Simulation summary

When zirconium diselenide (space group #166) is calculated with DFT-LDA, the volume is 24.7 Å^3/atom.
We ran PBE0 on Mg2PbH6 (space group #123) and found that its volume is 12.7 Å^3/atom.
When ordered AuGa0.5Al0.5O2 (space group #51) is calculated with BLYP+D3, the volume is 12.1 Å^3/atom.
We ran r²SCAN on CuIr2Ba (space group #160) (-3.6% biaxial strain in the (0001) plane) and found that its volume is 21.5 Å^3/atom.